DFT results

1. Ca3Cu2FeN4 (space group P-4m2): r²SCAN ΔE_f -0.58 eV atom⁻¹
2. AgSbSe2 (space group Cmc2_1): r²SCAN+rVV10 ΔE_f -0.19 eV atom⁻¹ [experimental value: AgSbSe2 (Fm-3m): formation enthalpy -91 kJ/mol (298 K, EMF)]
3. K2PtO3 (space group C2/m): r²SCAN ΔE_f -1.12 eV atom⁻¹
4. SrAs2 (space group P2_1/m): HSE ΔE_f -0.82 eV atom⁻¹
5. TlAsTe2 (space group R-3m): r²SCAN+rVV10 ΔE_f -0.12 eV atom⁻¹
6. BaCaAl2Si2 (space group P-6m2): r²SCAN ΔE_f -0.46 eV atom⁻¹
7. LuPd2CdSb2 (space group P-4m2): r²SCAN ΔE_f -0.74 eV atom⁻¹
8. Na3VSe3S (space group R3c): r²SCAN+rVV10 ΔE_f -1.12 eV atom⁻¹